DFT results

According to DD-PBE0 on HSE06 geometries, Cu_Y in C-type Y2O3 (charge +2, spin 1, on the Y site with 6 O at a mean 2.28 Å, about C1 symmetry, nucleus: O with 4 Y at 2.24 to 2.33 Å, 2.8 Å from the atom with the most spin) (remark: a lower, rearranged state exists) has an isotropic hyperfine parameter a for ¹⁷O of -2.12 MHz, an anisotropic ¹⁷O hyperfine coupling constant b (A∥ = a + 2b) of -3.09 MHz, an electric quadrupole interaction constant eQV_zz/h of O-17 of -0.86 MHz and an integrated spin magnetization in the atom's Voronoi volume of 0.033 electrons.

At the PBEsol on HSE06 geometries level, the (V_O + C_O) complex in β-Ga2O3 (C2/m) (charge -1, spin 1/2, on the O site with 3 Ga at a mean 1.91 Å and the O site with 4 Ga at a mean 2.01 Å, about Cs symmetry, nucleus: O with 3 Ga at 1.84 to 1.94 Å, 3.27 Å from the atom with the most spin, mean of 2 alike) (remark: this charge is never the stable one) shows an isotropic hyperfine parameter a for ¹⁷O of -13.0 MHz, an anisotropic ¹⁷O hyperfine coupling constant b (A∥ = a + 2b) of -2.06 MHz, an electric quadrupole interaction constant eQV_zz/h of O-17 of 4.89 MHz and an integrated spin magnetization in the atom's Voronoi volume of 0.024 electrons.

According to HSE06, Ru_Ti in rutile TiO2 (charge 0, spin 1, about D2h symmetry, nucleus: O with 3 Ti at 1.94 to 1.98 Å, 4.58 Å from the atom with the most spin, mean of 8 alike) has an isotropic hyperfine parameter a for ¹⁷O of -0.11 MHz, an anisotropic ¹⁷O hyperfine coupling constant b (A∥ = a + 2b) of -0.23 MHz, an electric quadrupole interaction constant eQV_zz/h of O-17 of 1.71 MHz, a η_Q of 0.85, an integrated spin magnetization in the atom's Voronoi volume of 0.002 electrons and a site-projected net spin of p character (PAW sphere) of 0.001 electrons.

According to DD-PBE0 on HSE06 geometries, the (V_O + Al_Zr) complex in m-ZrO2 (charge +2, spin 1/2, on the O site with 3 Zr at a mean 2.09 Å, about C1 symmetry, nucleus: O with 3 Zr at 2.02 to 2.23 Å, 2.58 Å from the atom with the most spin) has an isotropic hyperfine parameter a for ¹⁷O of -14.4 MHz, an anisotropic ¹⁷O hyperfine coupling constant b (A∥ = a + 2b) of -9.65 MHz, an electric quadrupole interaction constant eQV_zz/h of O-17 of -1.18 MHz and an integrated spin magnetization in the atom's Voronoi volume of 0.054 electrons.

At the PBEsol on HSE06 geometries level, the (Y_Hf + Sc_Hf) complex in monoclinic HfO2 (charge -1, spin 1/2, about C1 symmetry, nucleus: O with 2 Hf at 2.02 to 2.04 Å and 1 Y at 2.29 Å, 2.7 Å from the atom with the most spin) (remark: this charge is never the stable one) shows an isotropic hyperfine parameter a for ¹⁷O of -6.41 MHz, an anisotropic ¹⁷O hyperfine coupling constant b (A∥ = a + 2b) of -13.7 MHz, an electric quadrupole interaction constant eQV_zz/h of O-17 of 1.83 MHz and an integrated spin magnetization in the atom's Voronoi volume of 0.089 electrons.

According to HSE06, Si on Hf's site next to Sr on Hf's site in HfZrO4 (Pc) (polar orthorhombic phase, Hf and Zr in alternate (001) planes, charge -1, spin 1/2, about C1 symmetry, nucleus: O with 1 Si at 1.68 Å, 1 Zr at 2.25 Å and 1 Sr at 2.62 Å, 2.07 Å from the atom with the most spin) (remark: this charge is never the stable one) has an isotropic hyperfine parameter a for ¹⁷O of -90.4 MHz, an anisotropic ¹⁷O hyperfine coupling constant b (A∥ = a + 2b) of -57.8 MHz, an electric quadrupole interaction constant eQV_zz/h of O-17 of 6.62 MHz, a η_Q of 0.20, an integrated spin magnetization in the atom's Voronoi volume of 0.346 electrons and a s-projected spin magnetization within the atom's PAW sphere of 0.013 electrons.

At the r2SCAN on HSE06 geometries level, the (Zn_Al + Mg_Al) complex in α-Al2O3 (charge 0, spin 1, about C1 symmetry, nucleus: O with 2 Al at 1.84 to 1.94 Å, 1 Zn at 1.93 Å and 1 Mg at 2.06 Å, 2.92 Å from the atom with the most spin) (remark: in a test radical the isotropic part was over 25% off the all-electron value) shows an isotropic hyperfine parameter a for ¹⁷O of -19.5 MHz and an anisotropic ¹⁷O hyperfine coupling constant b (A∥ = a + 2b) of -23.3 MHz.

At the DD-PBE0 on HSE06 geometries level, Al on Ti's site next to F on O's site in tetragonal SrTiO3 (I4/mcm) (charge +1, spin 1/2, on the O site with 4 Sr and 2 Ti at a mean 2.49 Å, about C1 symmetry, nucleus: O with 2 Ti at 1.94 to 1.99 Å and 3 Sr at 2.62 to 2.83 Å, 2.83 Å from the atom with the most spin) (remark: some of the distortion may be the host's own) shows an isotropic hyperfine parameter a for ¹⁷O of -5.54 MHz, an anisotropic ¹⁷O hyperfine coupling constant b (A∥ = a + 2b) of -6.06 MHz, an electric quadrupole interaction constant eQV_zz/h of O-17 of -1.26 MHz and an integrated spin magnetization in the atom's Voronoi volume of 0.036 electrons.

According to r2SCAN on HSE06 geometries, Ga on Ge's site in rutile GeO2 (P42/mnm) (charge 0, spin 1/2, about Cs symmetry, nucleus: O with 2 Ge at 1.84 to 1.86 Å and 1 Ga at 1.95 Å, 2.75 Å from the atom with the most spin, mean of 2 alike) (remark: in a test radical the isotropic part was over 25% off the all-electron value) has an isotropic hyperfine parameter a for ¹⁷O of -3.50 MHz and an anisotropic ¹⁷O hyperfine coupling constant b (A∥ = a + 2b) of -5.45 MHz.

At the r2SCAN on HSE06 geometries level, Os on Mg's site in MgO (Fm-3m) (charge +2, spin 1, about D4h symmetry, nucleus: O with 1 Os at 1.98 Å and 5 Mg at 2.17 to 2.30 Å, 1.98 Å from the atom with the most spin, mean of 2 alike) (remark: in a test radical the isotropic part was over 25% off the all-electron value) shows an isotropic hyperfine parameter a for ¹⁷O of -10.4 MHz and an anisotropic ¹⁷O hyperfine coupling constant b (A∥ = a + 2b) of 5.87 MHz.

At the PBEsol on HSE06 geometries level, W on Sn's site in rutile SnO2 (P42/mnm) (charge +1, spin 1/2, about D2h symmetry, nucleus: O with 3 Sn at 2.06 to 2.08 Å, 3.8 Å from the atom with the most spin, mean of 4 alike) (remark: sensitive to the k-mesh) shows an isotropic hyperfine parameter a for ¹⁷O of -13.4 MHz, an anisotropic ¹⁷O hyperfine coupling constant b (A∥ = a + 2b) of -1.51 MHz, an electric quadrupole interaction constant eQV_zz/h of O-17 of 6.60 MHz and an integrated spin magnetization in the atom's Voronoi volume of 0.011 electrons.

According to PBEsol on HSE06 geometries, the (Zr_In + Mg_In) complex in bixbyite In2O3 (charge +1, spin 1/2, on the In site with 6 O at a mean 2.18 Å and the In site with 6 O at a mean 2.19 Å, about C1 symmetry, nucleus: O with 4 In at 2.13 to 2.32 Å, 2.66 Å from the atom with the most spin) has an isotropic hyperfine parameter a for ¹⁷O of -9.90 MHz, an anisotropic ¹⁷O hyperfine coupling constant b (A∥ = a + 2b) of -27.0 MHz, an electric quadrupole interaction constant eQV_zz/h of O-17 of -2.10 MHz and an integrated spin magnetization in the atom's Voronoi volume of 0.170 electrons.